{"formula": "amorphous HfO2 with 6.7 OH per nm²", "case": "surface Hf atom (bonded to 6 O, and to N of the adsorbate; 3.1 Å below the adsorbate-free surface's top heavy atom) beside the adsorbed product of the step O-H* + O-Hf(NMe2)3* → (O)2Hf(NMe2)2* + HNMe2 (earlier: Hf(NMe2)4 binds at O-H and loses NMe2 as HNMe2), coverage 0.84 per nm²", "xc": "r2SCAN+rVV10", "remark": "one small patch, and a learned potential made the glass; the product may have lower forms", "shortest Hf-O bond distance [Å]": 2.01, "d_max(Hf–O) [Å]": 2.35, "Hf–N(ads) bond length [Å]": 2.32}